Simulation summary

DFT-r2SCAN run on (110)-oriented Cs₆Ni₅F₁₆ surface in Cmce finished: surface formation energy = 0.33 J/m²
DFT-r2SCAN run on Sr2LuPt7P3 in I-4m2, (118) surface finished: surface formation energy = 1.18 J/m²
DFT-r2SCAN run on (112̄3)-oriented Hf₂MoAl₃ surface in R3̄m finished: surface formation energy = 2.03 J/m²
DFT-r2SCAN run on V5C2 in C2/m, (11-1) surface finished: surface formation energy = 3.01 J/m²